Calculated properties

P63/m PrBr3(10-10) on F-43m InSb(111)A / r2SCAN+rVV10 / work of separation 0.22 J/m² / shortest distance across 3.03 Å / interface dipole -0.30 eV
film of TaP (001) on Ba₂Nb₅O₉ (001) / r2SCAN+rVV10 (remark: the work of separation and contact potential missed their lab checks) / work of separation 0.98 J/m² / shortest distance across 2.69 Å / contact potential 1.34 eV
film of NbIr₃ (111) on Si₂N₂O (100) / r2SCAN+rVV10 (remark: this method failed a lab check: work of separation) / work of separation 2.85 J/m²
P63/mmc RhTe(10-10) on I41md NbP(001) / r2SCAN+rVV10 (remark: the work of separation and contact potential missed their lab checks) / work of separation 1.32 J/m² / contact potential 0.21 eV